DFT results

| crystal | space group | case | theory | calculated smallest direct gap [eV] | experiment |
|---|---|---|---|---|---|
| ordered GaP0.5As0.5 | P3m1 | +3.38% shear strain between [11-20] and [1-100] | PBEsol | 0.623 | GaP0.5As0.5 (alloy, F-43m): smallest direct gap 2.04 eV (polycrystal, 1e+17 carriers per cm³, 300 K, electroreflectance) |